Formula; Space group; Theory; Result
triclinic C30H40CoN6; No. 2; r2SCAN+rVV10; "mean Bader charge on nitrogen atoms -1.29 e; mean Bader charge on hydrogen atoms 0.07 e; mean Bader charge on cobalt atoms 1.06 e; mean Bader charge on carbon atoms 0.12 e"
monoclinic KCoIrCl6; No. 5; r2SCAN+U+rVV10; "mean Bader charge on potassium atoms 0.87 e; mean Bader charge on cobalt atoms 1.27 e; mean Bader charge on iridium atoms 1.07 e; mean Bader charge on chlorine atoms -0.54 e"
KIn3S5; C2/m; DFT-r2SCAN; "mean Bader charge on potassium atoms 0.85 e; mean Bader charge on indium atoms 1.43 e; mean Bader charge on sulfur atoms -1.03 e"
tetragonal CaMg4Sn5; No. 123; DFT-r2SCAN; "mean Bader charge on calcium atoms 1.33 e; mean Bader charge on magnesium atoms 1.48 e; mean Bader charge on tin atoms -1.45 e"
orthorhombic Ca3Al8; No. 71; DFT-r2SCAN; "mean Bader charge on calcium atoms 1.35 e; mean Bader charge on aluminum atoms -0.51 e"
triclinic C20H13Cl2N3; No. 2; r2SCAN+rVV10; "mean Bader charge on carbon atoms 0.12 e; mean Bader charge on hydrogen atoms 0.08 e; mean Bader charge on nitrogen atoms -0.95 e; mean Bader charge on chlorine atoms -0.25 e"
SrTeS2; C2/c; r2SCAN+rVV10; "mean Bader charge on strontium atoms 1.55 e; mean Bader charge on tellurium atoms 0.47 e; mean Bader charge on sulfur atoms -1.01 e"
rhombohedral Sr3CaAl8; No. 160; DFT-r2SCAN; "mean Bader charge on strontium atoms 1.20 e; mean Bader charge on calcium atoms 1.29 e; mean Bader charge on aluminum atoms -0.61 e"
orthorhombic IrAsS; No. 29; DFT-r2SCAN; "mean Bader charge on iridium atoms 0.12 e; mean Bader charge on arsenic atoms 0.38 e; mean Bader charge on sulfur atoms -0.49 e"
Rb2Se2O7; C2/c; DFT-r2SCAN; "mean Bader charge on rubidium atoms 0.91 e; mean Bader charge on selenium atoms 2.89 e; mean Bader charge on oxygen atoms -1.09 e"
monoclinic Rb2CeAc2O6; No. 12; DFT-r2SCAN; "mean Bader charge on rubidium atoms 0.83 e; mean Bader charge on cerium atoms 2.28 e; mean Bader charge on actinium atoms 2.20 e; mean Bader charge on oxygen atoms -1.39 e"
HgCd3F8; Pm-3m; DFT-r2SCAN; "mean Bader charge on mercury atoms 1.37 e; mean Bader charge on cadmium atoms 1.54 e; mean Bader charge on fluorine atoms -0.75 e"